First-principles data

Compound, Method, Remark, Transition-state Zr–Cl bond length for the bond being broken [Å], r(Cl···Al) of the newly forming bond in the transition structure [Å], "Transition-state imaginary-mode wavenumber with immobile slab atoms, sign dropped [1/cm]", "q_ads(TS), net Bader charge [e]", Zero-point energy contribution to the forward activation barrier [eV]
the reaction ZrCl4* + AlI2* → AlClI2* + ZrCl3* on Al-terminated D023-ZrAl3(110), rev-vdW-DF2, "close to its periodic image, so may depend on the cell's size", 3.46, 3.22, 89, -1.92, -0.02